Na3Ag(CO3)2 [C2/m] was studied in r²SCAN shifted to the HSE06 gap, where its direct optical absorption onset E_onset at 1 μm⁻¹ equals 5.80 eV, its theoretical offset of the absorption onset above the band gap equals 1.78 eV, its direct optical absorption onset E_onset at 10 μm⁻¹ equals 6.30 eV, its direct optical absorption coefficient α at λ = 589 nm equals 0.00 per μm and its ideal solar cell efficiency for a 0.5 μm thick absorber with direct absorption only equals 0.0 %.
Sr2SnS4 [P21/m] was studied in r²SCAN+rVV10 shifted to the HSE06 gap, where its direct optical absorption onset E_onset at 1 μm⁻¹ equals 3.20 eV, its theoretical offset of the absorption onset above the band gap equals 0.05 eV, its direct optical absorption onset E_onset at 10 μm⁻¹ equals 3.91 eV, its direct optical absorption coefficient α at λ = 589 nm equals 0.00 per μm and its ideal solar cell efficiency for a 0.5 μm thick absorber with direct absorption only equals 2.7 %.